Calculated properties

r²SCAN+rVV10 gives CoNi$_{4}$Cu$_{3}$ (Cmmm, orthorhombic) (constrained to the CoNi$_{4}$Ag$_{3}$ lattice) a density of states within about 0.2 eV of the Fermi level of 0.920 states/eV per atom, a spin polarisation near the Fermi level of -67.34 % and a largest spin moment on one atom of 2.236 μB.
WC predicts that HfMn$_{3}$Ga$_{8}$ (P3m1, trigonal) has a density of states within about 0.4 eV of the Fermi level of 0.490 states/eV per atom, a spin polarisation near the Fermi level of -8.36 % and a largest spin moment on one atom of 3.639 μB.
MACE-MPA-0 (machine-learned potential) predicts that PbGe$_{5}$ (P2$_{1}$/m, monoclinic) has a lowest optical phonon at the zone centre (negative if imaginary) of 37.18 cm⁻¹.
rev-vdW-DF2 predicts that Ta$_{2}$WS$_{4}$Te$_{2}$ (P3m1, trigonal) has a formation energy of -0.79 eV/atom.
TM predicts that KTiTe$_{2}$ (R3m, rhombohedral) has a computed band gap of 0.00 eV.
r²SCAN gives Cu$_{9}$In$_{2}$Ge (I4/mmm, tetragonal) (I4/mmm atomic arrangement with 56% mixed pairs) (remark: doubtful) a density of states within about 0.4 eV of the Fermi level of 0.263 states/eV per atom and an energy relative to the P4/mmm order of 4.673 meV/atom.
GGA-PBEsol predicts that SrCd4Ge3 (P4/mmm) has a bulk modulus of 55 GPa.
optB86b-vdW gives Y$_{3}$Fe$_{2}$B$_{2}$N$_{3}$ (I4/mmm, tetragonal) (magnetic ordering: ferromagnetic) a computed band gap of 0.00 eV.